Simulation summary

hybrid DFT (HSE06) run on LuTaN₂O (space group Pmc2₁) finished: calculated band-gap energy = 2.54 eV
rSCAN run on MgNiPd₂ (space group P4/mmm) (remark: doubtful) finished: density of electronic states g(E) within roughly 0.2 eV on either side of the Fermi level = 0.699 states/eV per atom, average band velocity magnitude at E_F = 3.474 10⁵ m/s